{"compound": "NbMoO5", "space_group": "Amm2", "system": "at 6 GPa", "method": "GGA-PBE", "D(E) averaged from about 0.2 eV below to about 0.2 eV above E_F [states/eV per atom]": 0.259, "DOS spin polarization near E_F [%]": 13.72, "largest atomic spin magnetic moment [Bohr magnetons]": 0.300}
{"compound": "Mn5FeSn2 intermetallic", "space_group": "Amm2", "method": "GGA-PBE", "D(E) averaged from about 0.2 eV below to about 0.2 eV above E_F [states/eV per atom]": 0.786, "DOS spin polarization near E_F [%]": 4.15, "largest atomic spin magnetic moment [Bohr magnetons]": 1.850}
{"compound": "CaMg4Y", "space_group": "F-43m", "method": "r²SCAN", "D(E) averaged from about 0.2 eV below to about 0.2 eV above E_F [states/eV per atom]": 0.622}
{"compound": "MoTeSe", "system": "sheet", "method": "GGA-PBE", "remark": "doubtful", "D(E) averaged from about 0.2 eV below to about 0.2 eV above E_F [states/eV per atom]": 0.343}
{"compound": "SrFeSO2", "space_group": "P4/mmm", "method": "GGA-PBEsol", "D(E) averaged from about 0.2 eV below to about 0.2 eV above E_F [states/eV per atom]": 0.332, "DOS spin polarization near E_F [%]": -41.44, "largest atomic spin magnetic moment [Bohr magnetons]": 2.741}
{"compound": "TaIr3 intermetallic", "space_group": "Pm-3m", "system": "on the lattice of CrIr3", "method": "GGA-PBEsol", "D(E) averaged from about 0.2 eV below to about 0.2 eV above E_F [states/eV per atom]": 0.316, "average Fermi velocity [10⁵ m/s]": 6.866}
{"compound": "BiAlN2", "space_group": "P4/mmm", "method": "GGA-PBEsol", "D(E) averaged from about 0.2 eV below to about 0.2 eV above E_F [states/eV per atom]": 0.191}
{"compound": "TaWS2Se2", "space_group": "P3m1", "method": "LDA (VWN)", "D(E) averaged from about 0.2 eV below to about 0.2 eV above E_F [states/eV per atom]": 0.436}
{"compound": "NbPtSe2Te2", "space_group": "P2/m", "system": "at 0.5 GPa", "method": "PBE+D3(BJ)", "D(E) averaged from about 0.2 eV below to about 0.2 eV above E_F [states/eV per atom]": 0.729}
{"compound": "niobium vanadium nitride NbVN2", "space_group": "P3m1", "system": "-1% biaxial strain in the (0001) plane", "method": "AM05", "D(E) averaged from about 0.2 eV below to about 0.2 eV above E_F [states/eV per atom]": 0.359}
{"compound": "PbGe2C", "space_group": "P3m1", "method": "rev-vdW-DF2", "D(E) averaged from about 0.2 eV below to about 0.2 eV above E_F [states/eV per atom]": 0.509, "average Fermi velocity [10⁵ m/s]": 6.381}
{"compound": "strontium palladium arsenide SrPd2As2", "space_group": "I4/mmm", "method": "r²SCAN", "D(E) averaged from about 0.2 eV below to about 0.2 eV above E_F [states/eV per atom]": 0.379}
{"compound": "B11 TiAg", "space_group": "P4/nmm", "system": "+0.8% biaxial strain in the (110) plane", "method": "GGA-PBE", "D(E) averaged from about 0.2 eV below to about 0.2 eV above E_F [states/eV per atom]": 0.501, "average Fermi velocity [10⁵ m/s]": 3.552, "strain energy per atom [meV per atom]": 0.742, "average in-plane normal stress (+ tensile, − compressive) [GPa]": 0.688}
{"compound": "HfCr intermetallic", "space_group": "P-6m2", "method": "GGA-PBEsol", "D(E) averaged from about 0.2 eV below to about 0.2 eV above E_F [states/eV per atom]": 0.959, "average Fermi velocity [10⁵ m/s]": 3.173, "DOS spin polarization near E_F [%]": 21.70, "largest atomic spin magnetic moment [Bohr magnetons]": 2.122}
{"compound": "ZrHg3 intermetallic", "space_group": "Pm-3m", "method": "r2SCAN+rVV10", "D(E) averaged from about 0.2 eV below to about 0.2 eV above E_F [states/eV per atom]": 0.814, "average Fermi velocity [10⁵ m/s]": 4.011, "arithmetic mean of the Voigt and Reuss shear moduli [GPa]": 28.99, "Hill Young's modulus E_H [GPa]": 79.33, "c11 [GPa]": 118.2, "c12 [GPa]": 91.33}
{"compound": "Au2PdAg", "space_group": "F-43m", "system": "on the lattice of Au2NiAg", "method": "GGA-PBE", "D(E) averaged from about 0.2 eV below to about 0.2 eV above E_F [states/eV per atom]": 0.292, "average Fermi velocity [10⁵ m/s]": 9.369}